We ran HSE03 on an isolated sheet of SnGeSb4Te8 (-1% uniaxial strain along the shortest lattice vector) and found that its electron affinity is 4.19 eV. We ran PW91 on an isolated sheet of Cu2WS2Se2 (biaxially strained in plane by +0.8%) (remark: doubtful) and found that its electron affinity is 4.07 eV. When an isolated sheet of In2GaSe2S (-1.5% uniaxial strain along the shortest lattice vector) is calculated with HSE06@PBE, the electron affinity is 4.01 eV. We ran DFT-PBEsol on an isolated sheet of ZnGa2S4 and found that its electron affinity is 4.03 eV. We ran DFT-r2SCAN on an isolated sheet of Hf2TiSe6 (+2% uniaxial strain along the shortest lattice vector) and found that its electron affinity is 5.33 eV. We ran DFT-PBE on an isolated sheet of In3GaSe3S (biaxially strained in plane by -1.2%) (remark: doubtful) and found that its electron affinity is 3.96 eV. We ran DFT (LDA) on an isolated sheet of Bi3Sb3SeS2Te6 (biaxially strained in plane by -0.8%) (remark: doubtful) and found that its electron affinity is 4.22 eV. We ran rev-vdW-DF2 on an isolated sheet of GeBiSbSe4 and found that its electron affinity is 5.04 eV. When an isolated sheet of ZrSe2 is calculated with WC, the electron affinity is 5.26 eV. We ran DFT-PBE on a sheet of Bi2Sb2SeS3Te2 (remark: doubtful) and found that its electron affinity is 4.79 eV. We ran DFT-HSE06 on an isolated sheet of BiScSe2Te and found that its electron affinity is 4.84 eV. We ran DFT-r2SCAN on a sheet of SnS2 (+4.5% biaxial strain in its plane) and found that its electron affinity is 5.37 eV.